DFT results

According to r2SCAN+rVV10, the band of the antisymmetric deformation of CH3 bonded to two Al (2 modes per cell) at the reacting site after the step O-SiMe3* + Al2Me6 → O-Al2Me5* + SiMe4 (earlier: SiMe3(NMe2) binds at O-H and loses NMe2 as HNMe2) on (101)-oriented alpha-cristobalite SiO₂ with 4.9 Q3 Si-OH surface sites per nm² (1.6 nm² cell) (remark: such values missed their lab check in r2SCAN+rVV10; the product may have lower forms) has a harmonic wavenumber of the band's lowest mode of 1408 cm-1 and a harmonic wavenumber of the band's highest mode of 1428 cm-1. At the r2SCAN+rVV10 level, the band of the bend of SiH bonded to three Si (4 modes per cell) beside the reacting site before the step SiH2Cl2(g) → SiH2Cl* + Cl* (at two bonded surface atoms (bare Ge and bare Ge)) on Si(110) with adsorbed H covering the rest of the surface (1.3 nm² cell) shows a harmonic wavenumber of the band's lowest mode of 618 cm-1 and a harmonic wavenumber of the band's highest mode of 635 cm-1. At the r2SCAN+rVV10 level, the band of the bend of NH bonded to two Si (mixed with the antisymmetric Si-N stretch of NH bonded to two Si; 5 modes per cell) at the reacting site after the step N-H* + HfCl4 → N-HfCl3* + HCl on β-Si3N4(10-10) with 4.5 NH2 and 4.5 NH per nm² (1.3 nm² cell) (remark: such values missed their lab check in r2SCAN+rVV10; the product may have lower forms) shows a harmonic wavenumber of the band's lowest mode of 1138 cm-1 and a harmonic wavenumber of the band's highest mode of 1184 cm-1.